DFT results

The band of the O-H stretch of weakly hydrogen-bonded OH bonded to Mg and Si (one mode per cell) at the reacting site after the step Mg-O-H* + Hf(NMe2)4 → Mg-O-Hf(NMe2)3* + HNMe2 (earlier: MgCp2 binds at O-H and loses Cp as CpH, then H2O replaces the grafted group's Cp with OH, releasing CpH) on α-cristobalite SiO2(101) with 4.9 single silanols per nm² (1.6 nm² cell) was studied in PBEsol (remark: not checked against measurements; the product may have lower forms; rough, from few k-points), where its IR intensity per cell summed over both in-plane directions equals 670 km/mol.
Within rev-vdW-DF2 on r2SCAN+rVV10 geometries, the reaction Hf-O + H2S → Hf-SH + H-O of one molecule with one Hf-O bond in HfO2 with an amorphous structure (attack on the Hf of one HfO6 unit, at a 2.08 Å bond selected for a low-lying TS and product, leaving O shared by 3 Hf at 106° and 147° to that bond) (remark: barely checked against measurements; a learned potential made the glass; other bonds change too; probably about 0.2 eV too low, to judge by coupled cluster on molecules; the search is unsure in glasses with a metal; the highest of 2 saddles; the attacked bond doesn't fully break; a higher saddle may lie on the way) is found to have a reaction barrier measured from the free molecule and the empty glass of 1.80 eV and a barrier height from the molecule's lowest-energy configuration adjacent to the bond of 1.33 eV.